First-principles data

At the PBEsol+D3 level, ordered K₂NaAlAs₁.₅P₀.₅ [#1] shows a calculated maximum gap around the Fermi energy of 1.054 eV and a calculated energy gap between occupied and unoccupied states of 1.054 eV.
According to GGA-PBEsol, the (112̄0) face of PbSnSeTe [#160] (film 6.6 angstroms in thickness) has a surface formation energy of 0.45 J/m2.
Measurements on MgGeO3 (phase not stated) find a formation enthalpy of -1208.3 kJ/mol, or -2.5046 eV/atom (298 K). According to GGA-PBEsol, magnesium metagermanate (MgGeO₃) [#8] has a formation enthalpy of -2.00 eV/atom.
According to MACE-MPA-0 (machine-learned potential), the (0 1 0) face of TiTaSi₄ [#38] (film 5.3 angstroms in thickness) has a surface formation energy of 2.09 J/m2.
According to DFT-LDA, a neutral Li interstitial in ScCu2GaO4 [P-3m1] (32-atom cell) has a calculated maximum gap around the Fermi energy of 0.891 eV and a calculated energy gap between occupied and unoccupied states of 0.000 eV.
At the PBE+D3(BJ) level, a 2D sheet of ordered W₀.₅Mo₀.₅Se₂ [#59] (1 layer thick) shows an E_vac − E_VBM of 5.17 eV.
According to GGA-PBEsol, the (112̄0) face of MgAl₂Si₂ [#164] (film 8.1 angstroms in thickness) has an electron work function of 4.28 eV.
According to GGA-PBEsol, the (0 0 1) face of IrCoSi₂ [#4] (film 13.7 angstroms in thickness) has an electron work function of 4.75 eV.
According to DFT-LDA, the (112̄0) face of ScYAlN₃ [#156] (film 7.9 angstroms in thickness) has an average nearest-neighbor distance of 2.046 Å, a film thickness (nucleus to nucleus) of 6.819 Å and a smallest interatomic separation of 1.857 Å.
At the HSE06@PBE level, the (112̄0) face of BaSrPI [#160] (film 6.9 angstroms in thickness) shows a calculated band gap of 1.41 eV.
When SiO2 (hexagonal, P3121) is measured, the band gap is 8.9 eV (direct). At the PBE0@PBE level, silica (SiO₂) [#5] shows a calculated maximum gap around the Fermi energy of 8.300 eV and a calculated energy gap between occupied and unoccupied states of 8.300 eV.
In the lab, HAlO2 (boehmite, Cmcm) shows a mean surface energy of 0.5 J/m² (surface enthalpy). According to GGA-PBE, the (0 0 1) face of pyrite-type HAlO₂ (film 4.8 angstroms in thickness) (remark: doubtful: it includes the strain energy of another functional's geometry) has a surface formation energy of 0.30 J/m2.
At the GGA-PBEsol level, ZnCdSiGeO6 [R3] shows a calculated band gap of 2.05 eV.
At the rev-vdW-DF2 level, a 2D sheet of GeBiSbSe₄ (remark: doubtful) shows an electron work function of 5.00 eV.
According to HSE, a (0001) thin film of tellurium (Te) (roughly 14 Å in thickness, outermost Te sites occupied by S) (remark: doubtful: this k-mesh is coarse for a metal) has an electron work function of 5.87 eV.
At the SCAN level, a neutral B interstitial in TaAs [P-6m2] (36-atom cell) shows a density of states within about 0.4 eV of the Fermi energy of 0.231 states/eV per atom.